cubic InAs [F$\bar{4}$3m], in tension along [210], other stresses relaxed by RPBE -> true tensile stress (at 1% tensile strain) 0.55 GPa, true tensile stress (at 2.5% tensile strain) 1.38 GPa, true tensile stress (at 5% tensile strain) 2.70 GPa, true tensile stress (at 7.5% tensile strain) 3.94 GPa, true tensile stress (at 10% tensile strain) 5.07 GPa, true tensile stress (at 12.5% tensile strain) 6.03 GPa